Calculated properties

r2SCAN+rVV10 predicts that IrPtSnSiSb (P21) has a theoretical density of 11.30 g/cm3, an energy above the lowest-energy combination of other phases of 42 meV atom⁻¹, a cohesive energy of 5.50 eV/atom and a DOS(E<sub>F</sub>) of 0.30 per eV per atom.
r2SCAN+rVV10 predicts that La3As4 (P-1) has a formation enthalpy of -1.5 eV/atom.
r2SCAN meta-GGA predicts that the (110) surface of K2Se2O7 (C2/c) has a specific surface energy of 0.2 J/m^2.
r2SCAN fit to orders, Monte Carlo predicts that La2AcMnPO3Te (P4/nmm) (transition: Néel) has a Néel temperature T<sub>N</sub> from a fit to the energies of magnetic orderings of 463 K.
r2SCAN meta-GGA predicts that V<sub>3</sub>SrNSe<sub>4</sub> (Pm) has a theoretical density of 5.05 g/cm3, an energy above the lowest-energy combination of other phases of 210 meV atom⁻¹, a cohesive energy of 4.59 eV/atom and a DOS(E<sub>F</sub>) of 0.23 per eV per atom.
r2SCAN meta-GGA gives Y<sub>2</sub>SrS<sub>2</sub>F<sub>4</sub> (I4/mmm) a formation enthalpy of -3.6 eV/atom.
r2SCAN meta-GGA gives ReB2-type RuB<sub>2</sub> (P6<sub>3</sub>/mmc) a theoretical density of 7.66 g/cm3, a cohesive energy of 6.52 eV/atom and a DOS(E<sub>F</sub>) of 0.345 per eV per atom. Measurements on RuB2 (Pmmn) find a density of 7.567 g/cm³ (X-ray).
r2SCAN+rVV10 predicts that SnZrBi<sub>2</sub>S<sub>6</sub> (Pmn2<sub>1</sub>) has a net spin moment of 0.0 μB per atom.
r2SCAN+rVV10 gives CdIn2SnBi4 (I-42m) a volume of 38 Å³/atom.
r2SCAN meta-GGA gives Ba3Sc2P4 (Pnma) a formation enthalpy of -1.4 eV/atom.
r2SCAN meta-GGA predicts that Al<sub>4</sub>O<sub>5</sub> (P-1) has a volume of 10 Å³/atom.
r2SCAN meta-GGA predicts that CoMnGe (P6<sub>3</sub>mc) has a formation enthalpy of -0.2 eV/atom.
r2SCAN+rVV10 predicts that HfPdBi<sub>2</sub>Se<sub>6</sub> (P1) has a theoretical density of 7.31 g/cm3, an energy above the lowest-energy combination of other phases of 108 meV atom⁻¹, a cohesive energy of 3.89 eV/atom and a DOS(E<sub>F</sub>) of 0.07 per eV per atom.
HSE06 hybrid DFT gives Mn<sub>3</sub>ZnS<sub>4</sub> (Pmn2<sub>1</sub>) a calculated E<sub>gap</sub> of 3.5 eV.
HSE06 hybrid DFT gives Ni<sub>4</sub>VO<sub>7</sub>B (P2/m) a calculated E<sub>gap</sub> of 1.4 eV.
r2SCAN meta-GGA gives Be<sub>12</sub>MgC<sub>5</sub>N<sub>2</sub> (R-3m) a K<sub>0</sub> of 202 GPa.